optB88-vdW//rev-vdW-DF2 run on CO adlayer on the Al/Co-terminated CoAl(110) surface, 0.91 nm² cell (remark: not checked against measurements; the program warned about an electronic state) finished: adsorption energy per adsorbate averaged over the adlayer, 4.4 per square nanometre, negative if bound = -2.23 eV
RPBE//rev-vdW-DF2 run on CO on Ru(101̄5), 1.35 nm² cell (remark: the surface itself rearranges) finished: adsorption energy per adsorbate averaged over the adlayer, 16.2 per square nanometre, negative if bound = -0.72 eV
r2SCAN+rVV10//rev-vdW-DF2 run on an adlayer of AlCl on Mo(111), 1.2 nm² cell (remark: not checked against measurements) finished: adsorption energy per adsorbate averaged over the adlayer, 9.2 per square nanometre, negative if bound = -3.65 eV, adsorption energy per adsorbate averaged over the adlayer, 10.8 per square nanometre, negative if bound = -3.51 eV, adsorption energy per adsorbate averaged over the adlayer, 11.6 per square nanometre, negative if bound = -3.35 eV
RPBE//rev-vdW-DF2 run on layer of adsorbed CH₃ on Si-terminated HfSi(210) (lattice parameters b < c < a), 1.07 nm² cell (remark: not checked against measurements) finished: adsorption energy per adsorbate averaged over the adlayer, 0.9 per square nanometre, negative if bound = -1.33 eV, adsorption energy per adsorbate averaged over the adlayer, 1.9 per square nanometre, negative if bound = -1.51 eV, adsorption energy per adsorbate averaged over the adlayer, 3.7 per square nanometre, negative if bound = -1.50 eV, adsorption energy per adsorbate averaged over the adlayer, 5.6 per square nanometre, negative if bound = -1.40 eV, adsorption energy per adsorbate averaged over the adlayer, 7.5 per square nanometre, negative if bound = -1.27 eV, adsorption energy per adsorbate averaged over the adlayer, 9.4 per square nanometre, negative if bound = -1.11 eV
RPBE//rev-vdW-DF2 run on CH₃ adlayer on the Hf/N-terminated HfN(100) surface, 1.03 nm² cell (remark: not checked against measurements; the surface itself rearranges; a forced packing, past saturation; the program warned about an electronic state) finished: adsorption energy per adsorbate averaged over the adlayer, 12.7 per square nanometre, negative if bound = -0.68 eV
r2SCAN+rVV10//rev-vdW-DF2 run on CO adlayer on the Al-terminated Al₃Ti(110) surface, 1.4 nm² cell (remark: not checked against measurements; the surface itself rearranges; at best metastable in rev-vdW-DF2) finished: adsorption energy per adsorbate averaged over the adlayer, 10.7 per square nanometre, negative if bound = -0.94 eV, adsorption energy per adsorbate averaged over the adlayer, 12.9 per square nanometre, negative if bound = -0.87 eV
rev-vdW-DF2 run on an adlayer of tmeda on Ni/Si-terminated NiSi(010) (axes b < a < c), 1.16 nm² cell, tmeda: tetramethylethylenediamine (remark: not checked against measurements; a wider cell binds a lone adsorbate more strongly) finished: adsorption energy per adsorbate averaged over the adlayer, 0.9 per square nanometre, negative if bound = -1.53 eV
rev-vdW-DF2 run on adsorbed layer of C₆H₆ on Si-terminated C54-TiSi₂(111), 1.82 nm² cell (remark: not checked against measurements) finished: adsorption energy per adsorbate averaged over the adlayer, 0.6 per square nanometre, negative if bound = -0.48 eV, adsorption energy per adsorbate averaged over the adlayer, 1.1 per square nanometre, negative if bound = -0.48 eV, adsorption energy per adsorbate averaged over the adlayer, 1.7 per square nanometre, negative if bound = -0.48 eV, adsorption energy per adsorbate averaged over the adlayer, 2.2 per square nanometre, negative if bound = -0.50 eV, adsorption energy per adsorbate averaged over the adlayer, 3.3 per square nanometre, negative if bound = -0.28 eV
optB88-vdW//rev-vdW-DF2 run on adlayer of C₂H₄ on Si-terminated IrSi(011) (axes b < a < c), 1.57 nm² cell (remark: not checked against measurements; at best metastable in rev-vdW-DF2; a forced packing, past saturation) finished: adsorption energy per adsorbate averaged over the adlayer, 7.0 per square nanometre, negative if bound = -0.58 eV
optB88-vdW//rev-vdW-DF2 run on an adlayer of chd on Ir(211), 1.82 nm² cell, chd: 1,3-cyclohexadiene (remark: not checked against measurements; a forced packing, past saturation) finished: adsorption energy per adsorbate averaged over the adlayer, 4.4 per square nanometre, negative if bound = -1.00 eV
RPBE//rev-vdW-DF2 run on an adlayer of chd on Rh(111), 1.01 nm² cell, chd: 1,3-cyclohexadiene (remark: not checked against measurements; at best metastable in rev-vdW-DF2; a forced packing, past saturation) finished: adsorption energy per adsorbate averaged over the adlayer, 5.0 per square nanometre, negative if bound = 1.78 eV
rev-vdW-DF2 run on AlCl adlayer on the Al-terminated Al₃Ta(110) surface, 1.4 nm² cell (remark: not checked against measurements; lies above a mixture of thinner and denser layers in rev-vdW-DF2) finished: adsorption energy per adsorbate averaged over the adlayer, 2.9 per square nanometre, negative if bound = -1.83 eV
RPBE//rev-vdW-DF2 run on an adlayer of CO on Al/Ni-terminated NiAl(110), 0.94 nm² cell (remark: not checked against measurements) finished: adsorption energy per adsorbate averaged over the adlayer, 1.1 per square nanometre, negative if bound = -0.92 eV, adsorption energy per adsorbate averaged over the adlayer, 4.3 per square nanometre, negative if bound = -0.92 eV, adsorption energy per adsorbate averaged over the adlayer, 6.4 per square nanometre, negative if bound = -0.88 eV, adsorption energy per adsorbate averaged over the adlayer, 8.5 per square nanometre, negative if bound = -0.79 eV, adsorption energy per adsorbate averaged over the adlayer, 9.6 per square nanometre, negative if bound = -0.67 eV, adsorption energy per adsorbate averaged over the adlayer, 10.7 per square nanometre, negative if bound = -0.57 eV
r2SCAN+rVV10//rev-vdW-DF2 run on adlayer of iPr-dad on Si-terminated NiSi2(111), 1.54 nm² cell, iPr-dad: 1,4-diisopropyl-1,4-diazabutadiene (remark: not checked against measurements) finished: adsorption energy per adsorbate averaged over the adlayer, 0.7 per square nanometre, negative if bound = -2.99 eV, adsorption energy per adsorbate averaged over the adlayer, 1.3 per square nanometre, negative if bound = -3.07 eV, adsorption energy per adsorbate averaged over the adlayer, 2.0 per square nanometre, negative if bound = -2.30 eV
RPBE//rev-vdW-DF2 run on PF₃* on Si-terminated tetragonal MoSi₂(112), 1.24 nm² cell (remark: not checked against measurements) finished: adsorption energy per adsorbate averaged over the adlayer, 0.8 per square nanometre, negative if bound = 0.29 eV, adsorption energy per adsorbate averaged over the adlayer, 1.6 per square nanometre, negative if bound = 0.19 eV, adsorption energy per adsorbate averaged over the adlayer, 2.4 per square nanometre, negative if bound = 0.17 eV, adsorption energy per adsorbate averaged over the adlayer, 3.2 per square nanometre, negative if bound = 0.14 eV, adsorption energy per adsorbate averaged over the adlayer, 4.0 per square nanometre, negative if bound = 0.26 eV
rev-vdW-DF2 run on an adlayer of tmeda on Ni(111), 1.32 nm² cell, tmeda: tetramethylethylenediamine (remark: not checked against measurements) finished: adsorption energy per adsorbate averaged over the adlayer, 0.8 per square nanometre, negative if bound = -1.68 eV, adsorption energy per adsorbate averaged over the adlayer, 1.5 per square nanometre, negative if bound = -1.44 eV, adsorption energy per adsorbate averaged over the adlayer, 2.3 per square nanometre, negative if bound = -1.12 eV, adsorption energy per adsorbate averaged over the adlayer, 3.0 per square nanometre, negative if bound = -0.98 eV
RPBE//rev-vdW-DF2 run on adlayer of chd on Al-terminated RuAl(100), 1.07 nm² cell, chd: 1,3-cyclohexadiene (remark: not checked against measurements; a forced packing, past saturation) finished: adsorption energy per adsorbate averaged over the adlayer, 3.7 per square nanometre, negative if bound = 0.39 eV
RPBE//rev-vdW-DF2 run on NH₃ on Pt(111), 1.29 nm² cell (remark: at best metastable in rev-vdW-DF2) finished: adsorption energy per adsorbate averaged over the adlayer, 6.2 per square nanometre, negative if bound = 0.06 eV
r2SCAN+rVV10//rev-vdW-DF2 run on CH₃ on Cu(111), 0.9 nm² cell (remark: a forced packing, past saturation) finished: adsorption energy per adsorbate averaged over the adlayer, 12.2 per square nanometre, negative if bound = -0.85 eV
optB88-vdW//rev-vdW-DF2 run on an adlayer of CH3 on Si-terminated CoSi2(111), 1.12 nm² cell (remark: not checked against measurements; the surface itself rearranges; at best metastable in rev-vdW-DF2; a forced packing, past saturation; the thin slab's top layer has slid) finished: adsorption energy per adsorbate averaged over the adlayer, 11.7 per square nanometre, negative if bound = -1.63 eV
RPBE//rev-vdW-DF2 run on AlCl on W(110), 1.14 nm² cell (remark: not checked against measurements) finished: adsorption energy per adsorbate averaged over the adlayer, 0.9 per square nanometre, negative if bound = -2.52 eV, adsorption energy per adsorbate averaged over the adlayer, 7.0 per square nanometre, negative if bound = -2.55 eV, adsorption energy per adsorbate averaged over the adlayer, 8.8 per square nanometre, negative if bound = -2.48 eV, adsorption energy per adsorbate averaged over the adlayer, 10.5 per square nanometre, negative if bound = -2.34 eV, adsorption energy per adsorbate averaged over the adlayer, 12.3 per square nanometre, negative if bound = -1.86 eV
RPBE//rev-vdW-DF2 run on C₂H₄ adlayer on the Al/Rh-terminated RhAl(110) surface, 1.01 nm² cell (remark: not checked against measurements; a forced packing, past saturation) finished: adsorption energy per adsorbate averaged over the adlayer, 6.9 per square nanometre, negative if bound = 0.50 eV, adsorption energy per adsorbate averaged over the adlayer, 7.9 per square nanometre, negative if bound = 0.89 eV
rev-vdW-DF2 run on adlayer of cod on Al/Ir-terminated IrAl(110), 1.79 nm² cell, cod: 1,5-cyclooctadiene (remark: not checked against measurements; a forced packing, past saturation) finished: adsorption energy per adsorbate averaged over the adlayer, 3.9 per square nanometre, negative if bound = -0.68 eV, adsorption energy per adsorbate averaged over the adlayer, 4.5 per square nanometre, negative if bound = 0.37 eV
rev-vdW-DF2 run on adsorbed CH₃ on the Ru/Si-terminated (110) surface of CsCl-type RuSi, 0.97 nm² cell (remark: not checked against measurements) finished: adsorption energy per adsorbate averaged over the adlayer, 10.3 per square nanometre, negative if bound = -1.57 eV
optB88-vdW//rev-vdW-DF2 run on AlCl overlayer on θ-CuAl₂(001) with Al termination, 1.46 nm² cell (remark: not checked against measurements; at best metastable in rev-vdW-DF2) finished: adsorption energy per adsorbate averaged over the adlayer, 10.9 per square nanometre, negative if bound = -1.48 eV